Within MACE-MPA-0 (machine-learned potential), CoNi$_{2}$Pt$_{3}$Si$_{3}$ (P3m1, #156) (remark: without LO-TO splitting) is found to have a maximum zone-center phonon frequency (no LO-TO splitting) of 390 cm⁻¹.
Within PET-MAD-S 1.6 (machine-learned potential), SnSi3 (Fmm2) (+3.6% shear strain between [100] and [001]) (remark: without LO-TO splitting) is found to have a maximum zone-center phonon frequency (no LO-TO splitting) of 463 cm⁻¹.